DFT results

With LDA, we obtain for Cd$_{2}$ZnF$_{6}$ (Immm, no. 71) (remark: doubtful) a directional harmonic mean hole mass ⟨1/m$_{h}$*⟩⁻¹ of 3.321 m_0.

Calculations on Sr$_{3}$AlNbO$_{7}$ (I4mm, no. 107) with MACE-MPA-0 (machine-learned potential) yield an elastic tensor component C$_{44}$ of 65.28 GPa.

Calculations on SnSi$_{7}$ (I$\bar{4}$2m, no. 121) (fixed GeSi$_{7}$ cell) with PBEsol yield a compression modulus of 107 GPa.

With PBE, we obtain for AlBN$_{2}$ (P$\bar{4}$m2, no. 115) (+1% isotropic strain within the (110) plane) a calculated min. direct gap of 3.066 eV.

With r2SCAN+rVV10+SOC, we obtain for SrNbSbS$_{6}$ (P312, no. 149) (remark: doubtful: the gap is so narrow that the bands may be crossed or inverted) a calculated min. direct gap of 0.142 eV.

With PET-MAD-S 1.6 (machine-learned potential), we obtain for Cd$_{4}$MgTe$_{5}$ (R3m, no. 160) a formation energy from the elements of -0.68 eV/atom.

With PBE+U, we obtain for Sr$_{3}$GdMn$_{4}$O$_{12}$ (Pm, no. 6) a lattice parameter a of 5.466 Å, a b of 7.807 Å, a cell length c of 5.474 Å and a β (conventional cell) of 90.30 deg.

Calculations on Na$_{6}$CTe (P$\bar{6}$m2, no. 187) with PBE+D3(BJ) (remark: doubtful: it includes the strain energy of another functional's geometry) yield a formation energy from the elements of 0.21 eV/atom.

Calculations on CoNi$_{2}$Fe$_{3}$ (P3m1, no. 156) with PBEsol yield a magnetization M of 1.77 μB per atom.

Calculations on nickeline (NiAs) (P6$_{3}$/mmc, no. 194) with r2SCAN (remark: without LO-TO splitting) yield a highest-frequency Γ mode without LO–TO splitting of 284 cm^-1.

Calculations on Sn5Si7 (Cm) (+2% biaxial strain in the (001) plane) with LDA yield a density of states N(E) averaged over approximately E$_{F}$ ± 0.4 eV of 0.095 states/eV per atom.

With rVV10, we obtain for Ti$_{2}$GaAl (P4/mmm, no. 123) a density of states N(E) averaged over approximately E$_{F}$ ± 0.2 eV of 0.821 states/eV per atom and a mean Fermi velocity ⟨v$_{F}$⟩ of 3.479 10⁵ m/s.